## α-quartz SiO2 [P3_221, no. 154], Zr on the Si site complexed with Zr on the Si site (Zr_Si–Zr_Si), net spin 0 μB at charge 0 and 1 μB at charge -1, in a metastable form at charge -1
HISS results
remark: the same atoms are lower as another defect; the pair isn't bound at some charges; one vibration describes it poorly; such values missed their lab check
Huang–Rhys factor for lattice relaxation after the charge-state change -1 → 0, evaluated in charge state 0: 84
effective phonon energy ħΩ in charge state 0, along the 0/-1 configuration coordinate: 14 meV
Huang–Rhys factor for lattice relaxation after the charge-state change 0 → -1, evaluated in charge state -1: 60
effective phonon energy ħΩ in charge state -1, along the 0/-1 configuration coordinate: 18 meV
luminescence band width at 0 K for capture of a hole by the defect with charge -1: 0.54 eV

## zincblende Si0.5Ge0.5, interstitial H complexed with interstitial O (H_i–O_i), an ordered alloy, net spin 0 μB at charge +1 and 1 μB at charge 0, in a metastable form at charge +1
DD-r²SCAN results
remark: one charge is never the lowest (negative U); one vibration describes it poorly; such values missed their lab check
Huang–Rhys factor for lattice relaxation after the charge-state change 0 → +1, evaluated in charge state +1: 19
effective phonon energy ħΩ in charge state +1, along the +1/0 configuration coordinate: 39 meV
Huang–Rhys factor for lattice relaxation after the charge-state change +1 → 0, evaluated in charge state 0: 4.8
effective phonon energy ħΩ in charge state 0, along the +1/0 configuration coordinate: 43 meV
emission bandwidth at 0 K for electron capture by a center of charge +1: 0.04 eV

## α-quartz GeO2 [P3121], Mg on Ge's site, net spin 0 μB at charge 0 and 1 μB at charge -1, in a metastable form at charge 0
DD-r²SCAN results
remark: it has rearranged away from the named sites; a lower electronic state was found; one vibration describes it poorly; from an extrapolated curve; such values missed their lab check
Huang–Rhys factor for lattice relaxation after the charge-state change 0 → -1, evaluated in charge state -1: 290

## MgO [Fm-3m, no. 225], N on the O site (N_O), net spin 0 μB at charge +3 and 1 μB at charge +2
DFT (r2SCAN) results
remark: it has rearranged away from the named sites; the spin is unsure; one charge is never the lowest (negative U); one vibration describes it poorly; one charge would lose its carrier to a band; from an extrapolated curve; such values missed their lab check
Huang–Rhys factor for lattice relaxation after the charge-state change +2 → +3, evaluated in charge state +3: 21

## monoclinic ZrO2 [P21/c], Tc on Zr's site, net spin 2 μB at charge -3 and 1 μB at charge -4, in a metastable form at charge -3
HISS results
remark: one charge is never the lowest (negative U); one vibration describes it poorly; such values missed their lab check
Huang–Rhys factor for lattice relaxation after the charge-state change -4 → -3, evaluated in charge state -3: 51
effective phonon energy ħΩ in charge state -3, along the -3/-4 configuration coordinate: 27 meV
Huang–Rhys factor for lattice relaxation after the charge-state change -3 → -4, evaluated in charge state -4: 24
effective phonon energy ħΩ in charge state -4, along the -3/-4 configuration coordinate: 30 meV

## alpha-Al2O3 [R-3c], N on O's site, net spin 0 μB at charge +1 and 1 μB at charge 0
HISS results
remark: the spin is unsure; a lower electronic state was found; one vibration describes it poorly; such values missed their lab check
Huang–Rhys factor for lattice relaxation after the charge-state change 0 → +1, evaluated in charge state +1: 28
effective phonon energy ħΩ in charge state +1, along the +1/0 configuration coordinate: 76 meV
Huang–Rhys factor for lattice relaxation after the charge-state change +1 → 0, evaluated in charge state 0: 100
effective phonon energy ħΩ in charge state 0, along the +1/0 configuration coordinate: 55 meV
emission bandwidth at 0 K for electron capture by a center of charge +1: 1.34 eV

## 4H-SiC [P6_3mc, no. 186], Al on the Si site complexed with interstitial F (Al_Si–F_i), on the hexagonal site of Si, net spin 0 μB at charge 0 and 1 μB at charge -1, in a metastable form at charge 0
HISS results
remark: one charge is never the lowest (negative U); one vibration describes it poorly; from an extrapolated curve; such values missed their lab check
Huang–Rhys factor for lattice relaxation after the charge-state change 0 → -1, evaluated in charge state -1: 110

## InGaZnO4 [P2/m, no. 10], Al on the Ga site complexed with interstitial O (Al_Ga–O_i), with its cations ordered, net spin 0 μB at charge +2 and 1 μB at charge +1
hybrid DFT (HSE06) results
remark: one vibration describes it poorly; from an extrapolated curve; such values missed their lab check
Huang–Rhys factor for lattice relaxation after the charge-state change +1 → +2, evaluated in charge state +2: 50
Huang–Rhys factor for lattice relaxation after the charge-state change +2 → +1, evaluated in charge state +1: 140